Computed values

crystal, space group, system, method, remark, result
TiTa2VC3, No. 160, "Si at the C position (Si_C) (next to 3 Ta and 3 V), substituted fraction x = 1/12", optPBE-vdW, doubtful: it includes the strain energy of another functional's geometry, substitution energy 2.0 eV
Mg2PdH4, No. 139, -, LDA, -, density of states within about 0.4 eV of the Fermi level 0.103 states/eV per atom
Hf8C3N4, No. 12, "Si at the C position (Si_C) (site 1 of 2), substituted fraction x = 1/6", PET-MAD-S 1.6 (machine-learned potential), -, substitution energy 3.8 eV
NaAgIn2Te4(100) slab, No. 121, thickness t = 12.8 Å, PBEsol, -, electron affinity 4.2 eV